tetragonal Ag2 Ba1 Hg2 O4 in P4/nbm by r2SCAN => Hg–O nearest-neighbor distance 2.01 angstrom, Ag–O nearest-neighbor distance 2.09 angstrom, Ba–O nearest-neighbor distance 2.87 angstrom
Ag2NiO2 in R-3m by r2SCAN+U => Ni–O nearest-neighbor distance 2.02 angstrom, Ag–O nearest-neighbor distance 2.42 angstrom
orthorhombic Hg2 O3 Zn1 in Cmc2_1 by r2SCAN => Zn–O nearest-neighbor distance 1.95 angstrom, Hg–O nearest-neighbor distance 2.23 angstrom
NiVF6 in P-1 by r2SCAN+U => V–F nearest-neighbor distance 1.84 angstrom, Ni–F nearest-neighbor distance 1.98 angstrom
Cs2NaTiF6 in C2/m by r2SCAN+U => Ti–F nearest-neighbor distance 1.97 angstrom, Na–F nearest-neighbor distance 2.23 angstrom, Cs–F nearest-neighbor distance 3.10 angstrom
hexagonal LuH3 by r2SCAN => Lu–H nearest-neighbor distance 2.06 angstrom, H–H nearest-neighbor distance 2.08 angstrom
monoclinic Cl8 Na2 Ti3 in C2/m by r2SCAN+U => Ti–Cl nearest-neighbor distance 2.56 angstrom, Na–Cl nearest-neighbor distance 2.80 angstrom
trigonal Ag1 As1 Ir1 O6 in P-31c by r2SCAN => As–O nearest-neighbor distance 1.85 angstrom, Ir–O nearest-neighbor distance 1.94 angstrom, Ag–O nearest-neighbor distance 2.33 angstrom
tetragonal Ag1 La1 Mo2 O8 in I-4 by r2SCAN => Mo–O nearest-neighbor distance 1.78 angstrom, La–O nearest-neighbor distance 2.49 angstrom, Ag–O nearest-neighbor distance 2.53 angstrom
monoclinic Cu2 Hg1 S1 Se3 Sn1 in Cm by r2SCAN => Cu–S nearest-neighbor distance 2.27 angstrom, Cu–Se nearest-neighbor distance 2.43 angstrom, Sn–S nearest-neighbor distance 2.47 angstrom, Hg–S nearest-neighbor distance 2.61 angstrom
BaFeSi4O10 in P4/ncc by r2SCAN+U => Si–O nearest-neighbor distance 1.59 angstrom, Fe–O nearest-neighbor distance 2.00 angstrom, Ba–O nearest-neighbor distance 2.73 angstrom
tetragonal Cd1 Hg1 Te2 in I-42d by r2SCAN+rVV10 => Cd–Te nearest-neighbor distance 2.82 angstrom, Hg–Te nearest-neighbor distance 2.83 angstrom